DFT results

| Crystal | Space group | System | Functional | Density of states N(E) averaged over approximately EF ± 0.4 eV [states/eV per atom] |
|---|---|---|---|---|
| ZnPt2CaSi | P4/nmm | neutral point defect Zn(i), 30-atom supercell | r²SCAN | 0.381 |
| InY4S2 | P21/m | point defect Ga(In), 1 out of 4 | GGA-PBEsol | 0.628 |
| InTi3O | Cmcm | neutral point defect Ti(In), 30-atom supercell | HSE | 0.459 |
| PbPt5Si | P4/mmm | neutral point defect Pt(Si), 28-atom supercell | DFT-LDA | 0.547 |